Simulation summary

When an interstitial fluorine atom (Fᵢ) in orthorhombic TiSi₂ [Fddd] (another low site, F next to 2 Si and 1 Ti, host Si displaced off the lattice sites, 1.14 Å from the nearest ideal Si site) is calculated with RPBE on rescaled r2SCAN geometries (remark: not checked against measurements), the relative energy (above r2SCAN's most stable site, which has F next to 1 Si and 2 Ti, host Si displaced off the lattice sites; without zero-point energy) is -0.03 eV.

We ran DD-PBE0 on substitutional F on the O site in amorphous In-Zn-O (In:Zn = 1:5) (at an O site originally bonded to Zn at 1.94 Å, Zn at 1.94 Å, Zn at 2.03 Å, Zn at 2.14 Å, Fermi level at the conduction band minimum, against ½F2 and ½O2) (remark: a learned potential made the glass; not checked against measurements; one site in one model) and found that its formation energy (charge +1) is -1.28 eV and its formation energy (charge -1) is -0.32 eV.

We ran r2SCAN-D4//PBE0-D3(BJ) on the gas-phase reaction Ga(OMe)3 + NH3 → Ga(NH2)(OMe)2 + MeOH (remark: not checked against measurements; the saddle lies below the separated products; the reactants first form a complex; the barrier from the reactants' complex may be much higher) and found that its activation enthalpy at 298 K (one step, from separated reactants) is -36.1 kJ/mol.

We ran ωB97M-V//ωB97X-D3(BJ) on the gas-phase dissociation Rh(Me-amd)(CO)2⁺ → Rh(Me-amd)(CO)⁺ + CO (Me-amd: N,N'-dimethylacetamidinato) (remark: not checked against measurements) and found that its dissociation energy at 0 K is 1.69 eV.

We ran CCSD(T)//ωB97X-D3(BJ) on the dipolar dissociation (DD) channel e⁻ + TaCl₃I → I⁻ + [TaCl₃]⁺ + e⁻ (gas phase) (remark: not checked against measurements) and found that its thermochemical threshold energy at 0 K is 7.48 eV.

We ran B2GP-PLYP-D3(BJ)//ωB97X-D3(BJ) on the gas-phase dissociative ionization e⁻ + SiHMe2Cl → SiMe2Cl⁺ + H + 2 e⁻ (remark: not checked against measurements) and found that its thermochemical threshold energy at 0 K is 10.55 eV.

We ran HSE on H_i defect in an MIM stack, Pt(111)/a-SiO₂/Pt(111) (1.7 Å from the electrode's outer plane at interface 1, 9.9×10¹³ per cm²) (remark: one site in one model; run without spin; not checked against measurements) and found that its formation energy at the electrode's Fermi level (against H2 molecules) is -0.68 eV.

We ran r2SCAN+rVV10 on a C atom (bonded to H, O and 2 C) of intact adsorbed AlMe2(OiPr) on α-cristobalite SiO₂ (101) with a trimethylsiloxy grafting density of 2.4 nm⁻² and a surface OH density of 2.4 nm⁻² (coverage 0.61 per nm²) (remark: one of several forms of this termination) and found that its bond length C-H is 1.10 Å, its bond length C-O is 1.41 Å, its bond length C-C is 1.52 Å and its height above the adsorbate-free surface's top heavy atom is -0.1 Å.

We ran r²SCAN on random-alloy hcp Ru₀.₈₃₃Pt₀.₁₆₇ with its (0001) plane slipped by half of 1/3[11̄00] (without segregation) (remark: not checked against measurements) and found that its generalized stacking fault energy is 774 mJ/m².

We ran ωB97M-V//ωB97X-D3(BJ) on the homogeneous gas reaction in which Co(CO)₃ oxidatively adds H₂O to afford CoH(OH)(CO)₃ (remark: this method missed its lab check on transition metals' reaction enthalpies) and found that its reaction enthalpy at 298 K is 35.0 kJ/mol, its Gibbs energy of reaction at 100 °C and 1 bar is 84.3 kJ/mol, its Gibbs energy of reaction at 200 °C and 1 bar is 97.7 kJ/mol, its Gibbs energy of reaction at 300 °C and 1 bar is 111.0 kJ/mol and its Gibbs energy of reaction at 400 °C and 1 bar is 124.1 kJ/mol.

We ran CCSD(T)//ωB97X-D3(BJ) on gaseous PH(OMe) (name: hydrido(methoxo)phosphorus) (remark: not checked against measurements) and found that its vertical ionization energy is 8.09 eV, its adiabatic ionization energy is 7.83 eV, its vertical electron affinity is 0.52 eV, its adiabatic electron affinity is 0.84 eV and its anion vertical detachment energy is 1.07 eV.

When the SiCl₄ + bare rutile TiO₂(110) system (coverage 0.87 per nm², reacted: split into SiCl3 (on O and Ti) and Cl (on Ti), 1 Si-Cl bond opened) is calculated with HSE06-D3//r2SCAN+rVV10 (remark: not checked against measurements; depends on the slab's thickness; other products may be lower), the reactive adsorption energy from the gas (negative if exothermic) is -2.31 eV.

When an O atom (bonded to 3 Ga; to 1 In and 2 Ga without the defect; 3.38 Å from the defect) at interstitial H (charge -1; as a hydroxyl; nearest metals Ga at 2.2 Å, Ga at 2.3 Å, Ga at 2.6 Å, Zn at 2.7 Å and Ga at 2.8 Å) in amorphous phase of InGaZnO₄ (270 K/ps quench) is calculated with LAK on r2SCAN geometries (remark: such values missed their lab check; a learned potential made the glass; metals trap two of the electrons, and in HSE06 such forms are almost never as stable as charge +1; includes a lasting rearrangement of the glass), the quadrupole coupling C_Q of ¹⁷O is 5.27 MHz.

We ran r2SCAN+rVV10//rev-vdW-DF2 on CH₃O/Rh(111) (1.01 nm² cell) (remark: at best metastable in rev-vdW-DF2; the slab's lower magnetic state isn't used) and found that its mean formation energy per adsorbate (11.9 per nm², against CH4(g), H2O(g) and H2(g)) is 1.77 eV.

When the (1 1 1̄)-oriented surface of WSi₂ (C11b structure, unreconstructed, vicinal to (110), third lowest-energy edge termination in PBEsol at midway chemical potentials, whose least coordinated atom is W with 5 neighbours, with 1 fewer Si atom per period than the crystal and its terraces would have) is calculated with r2SCAN+rVV10 on rescaled PBEsol geometries (remark: not checked against measurements), the surface energy (chemical potentials midway between the pure elements' limits) is 3.4 J/m².

We ran HSE06+rVV10 on r2SCAN+rVV10 geometries on one Ru adatom on free-standing monolayer h-BN with a tetravacancy (one N and its three neighbours removed) with O substituted at all 6 rim sites (remark: the same calculation in r2SCAN+rVV10 missed its lab check) and found that its binding energy (at its deepest site, against the free atom, positive if bound) is 0.61 eV and its energy relative to an adatom on the pristine sheet (at its deepest site) is 0.19 eV.

We ran harmonic transition-state theory on RPBE//rev-vdW-DF2 on CH₃CHCH₂(ads) → CH₃CHCH(ads) + H(ads) on Ni-terminated δ-Ni₂Si(100) (axes b < a < c) and found that its log10 of the forward rate constant in s⁻¹ (200 °C) is 2.9, its log10 of the forward rate constant in s⁻¹ (300 °C) is 4.6, its log10 of the forward rate constant in s⁻¹ (400 °C) is 5.9, its log10 of the backward rate constant in s⁻¹ (300 °C, per site at unit coverages) is 8.3 and its log10 of the reaction probability per collision from the gas (300 °C) is -7.4.

We ran rev-vdW-DF2 on an adlayer of tmm on Ru(0001) (1.02 nm² cell, tmm: trimethylenemethane) and found that its work function (3.9 per nm²) is 4.02 eV and its mean Bader charge per adsorbate (3.9 per nm²) is -0.52 e.

We ran r2SCAN ΔSCF on an added O atom (bonded to 2 Hf at 1.88 to 1.95 Å with an angle of 137°; 4.3 Å into the amorphous HfO2 from the electrode's outer plane) at interstitial O (4.3 Å into the amorphous HfO2 from the electrode's outer plane) in a stack of a-HfO₂ between two TiN(001) contacts (5.2 extra O/nm²) (remark: atoms' shifts narrowly missed their lab check; one small model of the interface; the stack has a lower, rebuilt form; includes a wider rearrangement of the stack; atoms move off their sites; the shift's zero is unsure by a few tenths of an eV) and found that its core-level O 1s binding-energy shift (relative to the mean line 3 to 5.5 Å from the metal in the amorphous HfO2 without the defect) is -0.49 eV.

We ran r2SCAN-D4//ωB97X-D3(BJ) on the gas-phase dissociative ionization e⁻ + SiH2FI → SiH2I + F⁺ + 2 e⁻ (remark: not checked against measurements) and found that its thermochemical threshold energy at 0 K is 23.76 eV.

We ran HSE on a regular Si-Si bond with added H near the interface of SiO2 on Si(001) (model 3) (1.6 Å into the Si from interface 1) (remark: one site in one model; the passivant doesn't stay bonded at the defect; the defect moves or rebonds away from this site; this method missed its lab check) and found that its isotropic Si-29 hyperfine coupling of the atom with the most spin (charge state 0) is -246.7 MHz.

We ran HSE06 on r2SCAN geometries on a Ga atom (bonded to 4 O; 2.17 Å from the defect) at an O vacancy holding one H (charge +1; as H on metal; the missing O was bonded to 1 In and 2 Ga; nearest metals Ga at 1.8 Å, Ga at 2.2 Å, In at 2.3 Å, In at 3.2 Å and Ga at 3.2 Å) in amorphous In-Ga oxide (In:Ga = 3:1) (remark: such values missed their lab check; a learned potential made the glass) and found that its quadrupole coupling C_Q of ⁷¹Ga is 41.8 MHz.

When the Na–Co pair (neutral atoms, isolated) (lowest electronic state found, head-on collision, by centre-of-mass energy) is calculated with scalar-relativistic LDA (remark: not checked against measurements), the distance of closest approach (at 1 eV) is 1.685 Å, the distance of closest approach (at 3 eV) is 1.534 Å, the distance of closest approach (at 10 eV) is 1.304 Å, the distance of closest approach (at 30 eV) is 1.080 Å, the distance of closest approach (at 100 eV) is 0.841 Å and the distance of closest approach (at 300 eV) is 0.614 Å.

When Pca2₁ ZrO₂ ((111) film at -2% biaxial strain, lowest unconstrained path found for polarization reversal in 32 formula units) is calculated with DFT-LDA (remark: not checked against measurements), the switching barrier is 24.8 meV per formula unit.

We ran GGA-PBEsol on a tellurium substitutional on antimony (TeSb) in zinc-blende GaSb (charge +1) (remark: the host's gap nearly or wholly closes in this functional) and found that its on-site force constant of Te (in any direction) is 6.3 eV/Å².

We ran r2SCAN-D4/SMD//B3LYP-D4 on the aqueous cleavage of the Sn-O bond of Sn(CH3)(OH)2-OSn(OH)2CH3 (a cluster model of a tin-oxo resist) by OH⁻ (3 further explicit waters, etchant at 1 mol/L, hydrolysis) (remark: this method missed its lab check; the change with temperature is unreliable; rough, as its top isn't a saddle; the metal has fewer neighbors than in many solids, so may react far more easily than its film; the metal may hold too few waters; ωB97M-V's barriers on metals are below measured ones; forms with a further bridge, which can be much lower, were left out) and found that its log10 of the Eyring rate per bond in s⁻¹ (80 °C, 1 mol/L of etchant) is 8.0.

When the reaction Hf(OtBu)4 → C16H35HfO4* + H* (by C-H scission; Hf(OtBu)4 = tetrakis(tert-butoxo)hafnium) at a full inhibitor layer of acetylacetone (enol) (bound by Hacac → C5H7O2* + ½ H2; 2.7 per nm²) on bare Cu(111) (1.48 nm² cell) is calculated with rev-vdW-DF2//r2SCAN+rVV10 (remark: not checked against measurements; the inhibitors move aside, over an unknown barrier), the transition-state energy (relative to the separated reactants) is 1.06 eV, the activation barrier (from the adsorbed state) is 1.58 eV, the shift of the transition-state energy by the inhibitor (inhibited less uninhibited surface, each at its best site) is 0.59 eV and the reaction energy (from the separated reactants to the adsorbed products) is 0.24 eV.

We ran r²SCAN on Au on Si's site next to interstitial F in diamond cubic Si [Fd-3m] (charge +1, Cs but nearly C3v symmetry) (remark: further local modes may be missing) and found that its bond length F-Si (at the defect, 64-site cell, one k-point) is 1.619 Å and its net spin moment is 1 μB.

We ran GGA-PBEsol on HfO₂ with the monoclinic P21/c structure, Fe acceptors on 12.5% of the cation sublattice, O-site vacancies (3.12%) providing charge compensation (stress-free, one quasi-random Hf28Fe4O62 cell) (remark: not checked against measurements) and found that its energy relative to the polar Pca21 phase is -57.1 meV per formula unit.

When IrTe2 [P-3m1] (r2SCAN structure) is calculated with r²SCAN (remark: without dispersion, so weakly bound layers or chains may lie too far apart), the product ρλ of resistivity and mean free path (constant mean free path, along a) is 11.8 ×10⁻¹⁶ Ω m², the product ρλ of resistivity and mean free path (constant mean free path, along c) is 23.2 ×10⁻¹⁶ Ω m² and the product ρλ of resistivity and mean free path (constant mean free path, from the conductivity's mean over directions) is 14.1 ×10⁻¹⁶ Ω m².

We ran RPBE on r2SCAN geometries on slip by 1/6[11-2] on (111) in Pt [Fm-3m] (under 3% compressive strain along the plane's normal, counting the work against that constant stress) (remark: not checked against measurements) and found that its unstable stacking fault energy (relaxed only along the normal) is 404 mJ/m² and its fault energy after the whole slip (relaxed only along the normal) is 370 mJ/m².

When tricarbonyl(1,3-cyclohexadiene)ruthenium adsorbed on amorphous MoO₃ with 4.1 OH/nm² (model of the native oxide on Mo) (1.46 nm² cell, gas at 10 Pa) is calculated with transition-state theory on rev-vdW-DF2//r2SCAN+rVV10 (remark: not checked against measurements; an electron probably moves on adsorption; one patch of a glass that a learned potential made), the log10 of the equilibrium fractional coverage by the intact molecule, ignoring reactions (250 °C) is -6.5.